Calculated properties

Crystal & Symmetry & System & Method & Remark & Result \\
\hline
Fe1 S1 & - & two-dimensional (2D) nanosheet & DFT (PBEsol) & - & lowest Γ-point phonon frequency excluding acoustic modes (imaginary reported as negative) 261.2 1/cm \\
trigonal ordered Mg$_{0.5}$Zn$_{0.5}$O & No. 156 & -2.4% uniaxial strain along [11-20], other dimensions held & DFT (PBE) & - & static relative permittivity 8 \\
ScInN2 & C2/m & +1.5% shear strain between [001] and [010] & DFT (PBEsol) & without LO-TO splitting & ω$_{max}$(Γ) 583 1/cm \\
monoclinic Cu2 Ga2 S3 Se1 & No. 5 & - & PET-OMat-S (machine-learned potential) & - & heat of formation -0.5 eV atom⁻¹ \\
Zn5Ge3O8 & Cm & at 1 GPa & GLLB-SC & doubtful & directionally averaged hole effective mass (harmonic mean) 2.240 m₀ \\
rhombohedral ordered ZnSe$_{0.5}$Te$_{0.5}$ & No. 160 & +2% uniaxial strain along [0001], other dimensions held & RPBE & without LO-TO splitting & ω$_{max}$(Γ) 188 1/cm \\
orthorhombic Ag1 Co1 & No. 65 & - & DFT (LDA) & - & magnetic moment per atom 0.9 μB per atom \\
WMoO6 & Imma & at 1.5 GPa & DFT (r2SCAN) & - & volume 14 Å³ per atom \\
monoclinic Nb1 Ta5 & No. 10 & +1% biaxial strain in the (001) plane & DFT (PBE) & - & density of states within about 0.2 eV of the Fermi energy 1.337 states/eV per atom \\
InCuGa2O4 & P-6m2 & - & DFT (r2SCAN) & - & lowest Γ-point phonon frequency excluding acoustic modes (imaginary reported as negative) 53.90 1/cm \\
orthorhombic ordered RbCl$_{0.6}$Br$_{0.4}$ & No. 71 & +1% biaxial strain in the (001) plane & DFT (PBEsol) & - & strain-induced change in total energy 0.318 meV per atom; ⟨σ$_∥$⟩ (tension positive) 0.263 GPa \\
cubic Mo2 Nb1 Ru1 & No. 225 & - & DFT (PBE) & - & isotropic Poisson ratio (VRH) 0.333; polycrystalline P-wave velocity 6.010 km s⁻¹; aggregate shear-wave velocity V$_S$ 3.005 km s⁻¹; Debye temperature from elastic constants 399.9 K \\